crystal & symmetry & case & functional & remark & result \\
\hline
tetragonal platinum monoboride & I4/mmm, tetragonal & - & TPSS & - & density of states N(E) averaged over approximately E$_F$ ± 0.2 eV 0.098 states/eV per atom \\
orthorhombic Sr$_2$Ag$_2$AsPO$_8$ & Amm2, orthorhombic & - & HSE06 hybrid DFT & - & calculated band gap E$_g$ 3.41 eV \\
tetragonal Ca$_4$GeS$_5$ & I4, tetragonal & lattice fixed to that of Ca$_4$GeSe$_5$ & DFT (PBEsol) & - & ⟨d$_{NN}$⟩ 2.788 angstrom; mean distance d$_{avg}$ of the 6 nearest atoms from the S site 2.918 angstrom \\
trigonal SrAg$_2$Se$_2$ & P-3m1, trigonal & - & DFT (PBEsol) & without LO-TO splitting & highest Γ-point phonon frequency 167 cm⁻¹ \\